HISS predicts that tetragonal Ba2 Cu1 Ge2 O7 in #113 has a maximum spin magnetic moment on a single atom of 0.814 μB. r2SCAN gives V_{Ga}⁰ (site 2 of 3) in tetragonal Ca4 Ga3 Mg1 in #123 (supercell of 32 atoms) an average outward displacement of the defect's nearest neighbors of 0.044 Å and a largest atomic shift in the host crystal of 0.088 Å. r2SCAN+D3(BJ) gives N_{i}⁰ in monoclinic Ga2 In3 N5 in #8 (30-atom cell, chemical potentials of the pure elements) (remark: doubtful: it includes the strain energy of another functional's geometry) a defect formation energy of 3.27 eV. r2SCAN predicts that V_{Mo}⁰ (site 1 of 3) in trigonal Al2 C4 Mo3 Nb3 in #156 (supercell of 48 atoms) has a density of states N(E) averaged over approximately EF ± 0.4 eV of 0.427 states/eV per atom.